{"compound": "NaGaIn2F6 (sodium gallium indium fluoride)", "space_group": "#166", "method": "DFT-PBEsol", "bulk modulus [GPa]": 49}
{"compound": "AgCu2AlS4 (silver copper aluminum sulfide)", "space_group": "#121", "method": "PET-OMat-S (machine-learned potential)", "bulk modulus [GPa]": 74}
{"compound": "AlPSiS", "space_group": "#156", "method": "rev-vdW-DF2", "bulk modulus [GPa]": 37}
{"compound": "EuLaPd2Sb2 (europium lanthanum palladium antimonide)", "space_group": "#164", "method": "DFT-PBEsol", "bulk modulus [GPa]": 75}
{"compound": "Ca3Mg3Ag5Au intermetallic", "space_group": "#8", "method": "DFT-PBEsol", "bulk modulus [GPa]": 34}
{"compound": "BaNiSi2 (barium nickel silicide)", "space_group": "#160", "method": "SevenNet-0 (machine-learned potential)", "bulk modulus [GPa]": 68}
{"compound": "Pt5Ga intermetallic", "space_group": "#189", "method": "hybrid DFT (HSE06)", "bulk modulus [GPa]": 244}
{"compound": "MgZrAuPd", "space_group": "F-43m", "method": "hybrid DFT (HSE06)", "bulk modulus [GPa]": 126}
{"compound": "KNaAsH", "space_group": "#156", "method": "vdW-DF2", "bulk modulus [GPa]": 16}
{"compound": "Na2MgZnSTe2", "space_group": "#8", "method": "PET-OMAD-S (machine-learned potential)", "bulk modulus [GPa]": 23}
{"compound": "Rb2AuI (rubidium gold iodide)", "space_group": "#166", "method": "DFT-PBEsol", "bulk modulus [GPa]": 11}
{"compound": "Zr4GaGeC2", "space_group": "P-6m2", "method": "hybrid DFT (HSE06)", "bulk modulus [GPa]": 147}